Simulation summary

solid molybdenum formation via MoF5(g) + 5/3 NH3(g) → Mo(s) + 5/6 N2(g) + 5 HF(g) by ωB97M-V with measured sublimation enthalpies (remark: this method missed its lab check) -> ΔH(298 K) of reaction 0.35 eV